First-principles data

With GGA-PBEsol, we obtain for Cu substituting for Ni at the Σ9 (221)[1-10] symmetric tilt grain boundary in CsCl-type NiAl (1.35 solute atoms per nm²) (remark: not checked against measurements; a lower structure may exist) a ΔE_seg, most stable site, referenced to the like site in bulk NiAl (negative for binding) of -0.35 eV.